DFT results

r²SCAN ΔSCF on r²SCAN+rVV10 geometries run on bare monoclinic HfO2(001), Cl atom (bonded to Ta, and to Hf of the surface; Cl-Ta 2.41 Å, Cl-surface Hf 2.79 Å) of intact adsorbed TaCl5, coverage 0.95 per nm² (remark: its lab check passed, but had no case like this; the surface is metastable, as it has a lower form; at best metastable, as a reacted form is lower) finished: core-level Cl 2p3/2 binding energy (from the vacuum level of the adsorbate-free surface, calibrated to one measured line) = 205.24 eV